Simulation summary

1. SiC (space group P63mc), interstitial hydrogen at the (0001) quadruple Shockley stacking fault, (4,4) in Zhdanov notation,, 4H polytype, Zhdanov notation read towards the Si face, charge state +1: r²SCAN (VASP) (remark: not checked against measurements; a relaxation didn't converge; uncertain by about 0.01 eV from the potential step across the fault) energy of segregation from the guest's lower-energy side of the polar fault to its preferred site within or next to the fault (negative when bound) 0.074 eV
2. AlP (space group F-43m), Ge_Al at the (111) intrinsic stacking fault, charge state +1: HSE06 on r²SCAN geometries (VASP) (remark: not checked against measurements; uncertain by about 0.005 eV from the potential step across the fault) dopant segregation energy at the site closest to the fault plane, taken from the side of the polar fault with the lower dopant energy, negative values meaning segregation is favored 0.055 eV, minimum segregation energy over sites near the planar fault, for the side of the polar fault on which the defect has the lower energy, negative if bound to the fault 0.018 eV